{"formula": "an O vacancy with added NH near the interface of amorphous HfO2 on amorphous InGa3Zn2O8", "case": "0.2 Å into the amorphous HfO2 from interface 1", "xc": "HISS", "remark": "one site in one model; a metastable level in HSE06; the glass itself may hold the carrier; the passivant doesn't stay bonded at the defect; includes a wider rearrangement of the stack; the same calculation in HSE06 missed its lab check", "(+4/+3) charge transition level above the a-InGa₃Zn₂O₈ VBM [eV]": 3.24}